DFT results

Q: What does Tersoff (force field) give for Ge₅Si₉ (R3m, rhombohedral)?
A: The cell volume per atom is 20.9 Å3/atom.

Task: estimate the PET-OMat-S (machine-learned potential) result for PbNbO3 (Pm-3m).
Answer: cell volume per atom 13.9 Å3/atom

Task: estimate the PET-OMat-S (machine-learned potential) result for TaNbMo₃ (R3m, rhombohedral).
Answer: cell volume per atom 16.7 Å3/atom

Task: estimate the DFT-PBEsol result for TaMo₃ (R3̄m, rhombohedral).
Answer: cell volume per atom 15.8 Å3/atom